First-principles data

r²SCAN predicts that Y2Te2Se (space group R-3m) has a computed electronic band gap of 1.24 eV. HSE predicts that Hf7AsO16 (space group P1) has a computed electronic band gap of 3.43 eV. HSE gives BiBa2LiTe (space group P63/mmc) a computed electronic band gap of 1.33 eV. HSE predicts that BeMoN2 (space group P63mc) has a computed electronic band gap of 1.68 eV.